DFT results

Crystal  Functional  Result
Σ11(113) copper grain boundary containing interstitial carbon at position 1 in a 2-fold supercell  PET-MAD (a learned potential, grain ang: 18, relaxed ang: 13)  energy of segregation per defect -0.675 eV; γGB -0.161 J/m^2; grain boundary expansion 0.256 angstrom
a Σ3(111) grain boundary in Mo with C in hole 1 and C in hole 3  PET-MAD (a learned potential)  energy of segregation per defect -1.01 eV; γGB -0.0813 J/m^2; grain boundary expansion 0.744 angstrom
a (11-21) grain boundary in Ru with S in hole 1 and S in hole 3  PET-MAD (a learned potential)  energy of segregation per defect -0.953 eV; γGB -0.773 J/m^2; grain boundary expansion 1.34 angstrom
Ru (10-12) GB with S segregated to interstitial site 1 and C to interstitial site 3  r²SCAN  energy of segregation per defect -1.29 eV; grain boundary expansion 1.03 angstrom; resistance-area product 0.8553 fΩ m²
Mo Σ7(123) GB with interstitial S at site 1  PET-MAD (a learned potential)  energy of segregation per defect -2.56 eV; γGB -0.467 J/m^2; grain boundary expansion 0.701 angstrom
Cu Σ17(410) GB with S substituting for Cu at the small-volume site  PET-MAD (a learned potential)  energy of segregation per defect -0.749 eV; grain boundary expansion 0.775 angstrom
Ru(10-15) GB with O_i at site 1  r²SCAN (relaxing)  energy of segregation per defect -2.19 eV; grain boundary expansion 0.432 angstrom; resistance-area product 0.853 fΩ m²
a (10-13) grain boundary in Ru, second form, with C in hole 1 and C for its tight atom  PET-MAD (a learned potential)  energy of segregation per defect -0.534 eV; grain boundary expansion 0.586 angstrom
Σ3(112) GB of Mo with O_i at site 1 and S_Mo at the tight site  r²SCAN  energy of segregation per defect -1.66 eV; grain boundary expansion 1.70 angstrom; resistance-area product 2.040 fΩ m²
a (10-14) grain boundary in Ru with C in hole 1 and O for its tight atom  PET-MAD (a learned potential)  energy of segregation per defect -1.19 eV; γGB 0.175 J/m^2; grain boundary expansion 0.545 angstrom
vacancy-containing Ru (10-13) grain boundary (large-volume Ru site vacant)  PET-MAD (a learned potential)  energy of segregation per defect 0.342 eV; γGB 2.49 J/m^2; grain boundary expansion 0.670 angstrom
Σ9(114) grain boundary in Cu with O at interstitial site 1 and substitutional O at the loose site  r²SCAN (relaxing)  energy of segregation per defect -0.593 eV; γGB 0.0103 J/m^2; grain boundary expansion 0.789 angstrom